{"compound": "Zn4Au3MgBa2", "space_group": "P-4m2, #115", "system": "substitutional cadmium on the magnesium site (Cd_Mg), 1 in 4", "method": "r2SCAN", "substitutional energy [eV]": -0.15}